Simulation summary

Calculations on an N atom (bonded to 2 C and Ti, and to Mg of the surface; N-C 1.46 Å, N-Ti 1.96 Å, N-surface Mg 2.36 Å) of intact adsorbed Ti(NMe2)4 on clean MgO(100) surface (coverage 0.71 per nm²) with r2SCAN+rVV10 yield a height above the topmost non-hydrogen atom of the adsorbate-free surface of 2.4 Å.